Computed values

Compound & Case & Theory & Remark & E − 0.5 E(perovskite SrTiO3) − 0.5 E(perovskite LaGaO3) [meV per formula unit] \\
\hline
SrTiO3 (perovskite, 8 f.u. cell, 4 La in place of Sr, 4 Ga in place of Ti) & disorder modeled by one quasirandom supercell at zero stress & DFT-PBEsol & not checked against measurements & 12.3 \\